Simulation summary

When Mn₃O₂F₂ (space group C2, No. 5) is calculated with r2SCAN+U, the density ρ is 4.37 g/cm³.

We ran r2SCAN+U on LiFe₂NbO₆ (space group Fdd2, No. 43) and found that its density ρ is 4.70 g/cm³ and its energy relative to competing phases is 108 meV per atom.

We ran r2SCAN+U on Na₂FeTeO₆ (space group P1, No. 1) and found that its density ρ is 4.41 g/cm³.

When PbIr₂Se₃ (space group P2₁, No. 4) is calculated with r2SCAN+rVV10, the density ρ is 11.77 g/cm³, the energy relative to competing phases is 173 meV per atom, the atomisation energy per atom is 4.66 eV atom⁻¹ and the density of states at the Fermi level is 0.22 per eV per atom.

We ran r2SCAN on L21 Ru₂TiSn and found that its density ρ is 10.02 g/cm³, its energy relative to competing phases is -137 meV per atom and its atomisation energy per atom is 5.78 eV atom⁻¹.

We ran r2SCAN on Y3Bi4O8Cl5 (space group P4mm) and found that its density ρ is 6.59 g/cm³, its energy relative to competing phases is 47 meV per atom and its atomisation energy per atom is 4.84 eV atom⁻¹.

When BeNiO3 (space group P63/mmc) (no spin) is calculated with r2SCAN, the density ρ is 3.54 g/cm³ and the atomisation energy per atom is 4.78 eV atom⁻¹.

When AgMg₂AlS₄ (space group Pmn2₁, No. 31) is calculated with r2SCAN, the density ρ is 2.94 g/cm³, the energy relative to competing phases is 7 meV per atom and the atomisation energy per atom is 4.00 eV atom⁻¹.